Computed values

HISS predicts that Hf3ON [R3m, #160] has a density of states N(E) averaged over approximately EF ± 0.2 eV of 0.268 states/eV per atom.
WC predicts that Pt2CuGa [I4/mmm, #139] has a density of states N(E) averaged over approximately EF ± 0.2 eV of 0.255 states/eV per atom and an average vF of 9.496 10⁵ m/s.
DFT-LDA predicts that IrAl7 [Pmmm, #47] has a density of states N(E) averaged over approximately EF ± 0.2 eV of 0.297 states/eV per atom.
r2SCAN meta-GGA gives WCu4 [R-3m, #166] a density of states N(E) averaged over approximately EF ± 0.2 eV of 0.413 states/eV per atom.
r2SCAN meta-GGA gives RuPtRhAl3 [Amm2, #38] a density of states N(E) averaged over approximately EF ± 0.2 eV of 0.357 states/eV per atom, an orientationally averaged unscreened plasma frequency of 3.573 eV and a direction-averaged resistivity scaling figure of merit (ρ0λ) of 18.88 10⁻¹⁶ Ω m².
OFR2 gives LaCu2Ag3 [P6/mmm] a density of states N(E) averaged over approximately EF ± 0.2 eV of 0.671 states/eV per atom.
WC gives ZnNiP [F-43m, #216] a density of states N(E) averaged over approximately EF ± 0.2 eV of 0.511 states/eV per atom and an average vF of 5.847 10⁵ m/s.
r2SCAN meta-GGA gives In4GaAsSb4 [R3m, #160] (pressure: 3 GPa) a density of states N(E) averaged over approximately EF ± 0.2 eV of 0.028 states/eV per atom.